Formula & Symmetry & Case & Method & Remark & Result \\
\hline
Ir$_{3}$O$_{8}$Ru & C2/m, #12 & shear strain of +3% between the [001] and [100] directions & PET-MAD-S 1.6 (machine-learned potential) & - & total energy per atom referenced to zero strain 6.746 meV atom⁻¹; shear stress component 6.796 GPa \\
SnSiO4 & I-4 & +1% biaxial strain in the (110) plane & GGA-PBEsol & - & perpendicular strain ε$_{⊥}$ along the (110) normal -0.756 % \\
ordered Mg$_{0.75}$Zn$_{0.25}$O & Pm$\bar{3}$m, #221 & - & GGA-PBEsol & - & volume per atom 9.4 Å³/atom \\
CoCuNiPt & Pmmm, #47 & - & GGA-PBE & - & magnetic moment per atom 0.71 μ_B/atom \\
ordered Mg$_{0.2}$Zn$_{0.8}$Se & R3m, #160 & at the lattice parameters of CdZn$_{4}$Se$_{5}$ & GGA-PBE & - & hole effective mass m$_{h}$* harmonically averaged over directions 0.272 mₑ \\
BiCd$_{2}$O$_{6}$Ta & R$\bar{3}$, #148 & -3% isotropic strain within the (0001) plane & GGA-PBE & - & average in-plane stress (σ$_{xx}$ + σ$_{yy}$)/2 (tensile > 0) -8.599 GPa \\
AlGaInN$_{3}$ & Cm, #8 & - & PET-OMat-S+D3(BJ) (machine-learned potential) & without LO-TO splitting & highest Γ-point phonon frequency 729 1/cm \\
Al$_{4}$PdZn & I422, #97 & - & GGA-PBE & - & unit cell dimension a 6.237 Å; lattice parameter c 5.021 Å; ρ$_{calc}$ 4.756 g cm⁻³; average nearest-neighbour interatomic distance 2.622 Å; minimum first-shell distance around Pd 2.510 Å; distance from Pd to its farthest first-shell neighbor 2.678 Å \\
LaYO$_{3}$ (lanthanum yttriate) & P3m1, #156 & at a pressure of 2.5 GPa & PET-OMat-S (machine-learned potential) & - & volume per atom 14.9 Å³/atom \\
Hf$_{2}$N$_{3}$Zr$_{2}$ & R3m, #160 & - & GGA-PBE & - & volume per atom 13.6 Å³/atom \\
BiCr$_{2}$O$_{6}$Sr & R3, #146 & - & PBE+U & - & magnetic moment per atom 0.50 μ_B/atom \\
FeH$_{4}$Li & Cmmm, #65 & - & GGA-PBEsol & - & electronic DOS in a window of about ±0.2 eV centered on the Fermi energy 0.435 states/eV per atom; spin polarization near E$_{F}$ -86.14 %; largest local magnetic moment (spin contribution) 1.680 μ_B \\